crystal, symmetry, case, functional, remark, result
NbTaC2, "P-3m1, #164", "neutral interstitial nitrogen atom, supercell size: 32 atoms, reference: pure elements", PW91, doubtful: it includes the strain energy of another functional's geometry, defect formation energy 2.66 eV
Sn4ZrS8Se2, "P3m1, #156", "bismuth-on-tin substitution (site 4 of 4), 25% Bi doping", PBE+D3(BJ), -, lattice constant a 3.718 Å; mean distance from the doped site to its 6 nearest neighbours 2.773 Å; change in volume per atom 1.293 %
PtK2S2(010) slab, "Immm, #71", slab thickness = 10.3 Å, RPBE, -, ionization potential 3.97 eV
CoB4, "Pnnm, #58", -, SevenNet-0 (machine-learned potential), -, energy of formation -0.18 eV per atom
Fe2LaBaO6, "Fm-3m, #225", -, r²SCAN, -, density of states within about 0.4 eV of the Fermi level 0.209 states/eV per atom; spin polarisation near the Fermi level -0.09 %; largest spin moment on one atom 3.480 μB
Fe2Co3Ga, P4/mmm, -, PBEsol, -, density of states within about 0.2 eV of the Fermi level 0.497 states/eV per atom; spin polarisation near the Fermi level -27.97 %; shear modulus (Hill average) 98.18 GPa; Young's modulus (Hill average) 254.6 GPa; elastic constant C11 281.3 GPa; elastic constant C12 173.1 GPa
PtCuAl3, P3m1, "neutral Al vacancy (next to 6 Al, 3 Cu and 2 Pt), under +2% of biaxial strain in the (0001) plane, 45-atom cell", LDA, doubtful, density of states within about 0.4 eV of the Fermi level 0.195 states/eV per atom
AuSbTe2(11-20) slab, "R3m, #160", slab thickness = 6.2 Å, PBE, -, surface energy 0.27 J/m²
Nb2Ta3C5, "I4/mmm, #139", "boron-on-carbon substitution (next to 4 Nb and 2 Ta), 10% B doping", PBE, -, density of states within about 0.4 eV of the Fermi level 0.331 states/eV per atom
ZrHfGe2O8, "C2, #5", "aluminum-on-germanium substitution (site 1 of 2), 1-in-4 replacement", PBEsol, doubtful: it relaxed to a cell whose proportions differ from the given one's by over 8%, substitution energy -1.16 eV
InY3PN3, "P4/mmm, #123", -, SCAN, doubtful: it includes the strain energy of another functional's geometry, energy of mixing from Y3InN4 and Y3InP4 in the Pm-3m structure 269.4 meV/atom
Ni2Co2As3P, "Pmm2, #25", -, PET-OMat-S (machine-learned potential), -, energy of formation -0.31 eV per atom
2H-SnS2, P-3m1, -, r²SCAN+D3(BJ)-ATM, -, volume 23.2 Å³ per atom
GaIn2ScN4(11-20) slab, "R-3m, #166", slab thickness = 4.8 Å, PBEsol, -, surface energy 2.08 J/m²
Mg2SrCO, -, "thin (11-20)-oriented layer, ~8 Å thick, indexed on the ordered crystal's axes, outermost Sr replaced by Ba", HSE06, "doubtful: the step to a band edge, which was taken from another method's bands, may not hold here", calculated band gap 0.20 eV
GaInSb2, -, "thin (11-20)-oriented layer, t ≈ 9 Å, outermost Sb atoms replaced with P", HSE06@PBE, -, electron affinity 3.67 eV